DFT results

- HfRh₆Al₅ (space group Cmmm): DFT-PBEsol formation enthalpy -1.0 eV/atom
- ordered Sc₀.₆₂₅In₀.₃₇₅N (space group Fmm2), neutral N self-interstitial, 48 atoms per supercell: DFT-HSE06 theoretical largest energy gap near the Fermi level 1.568 eV, theoretical occupied-unoccupied gap 1.568 eV, total spin magnetic moment of the cell 1 Bohr magnetons, maximum atom-resolved spin moment 0.215 Bohr magnetons